| Compound | Space group | Method | Result | experiment |
|---|---|---|---|---|
| Cr5 Li4 O16 V3 | Cm, monoclinic | PBE+U | highest spin moment of any atom 2.990 Bohr magnetons | - |
| gallium monosulfide | R3m, rhombohedral | PBE0@PBE | calculated smallest valence-to-conduction band gap at the same k-point 3.157 eV | GaS (hexagonal layered, P63/mmc): smallest direct gap = 3.1 eV |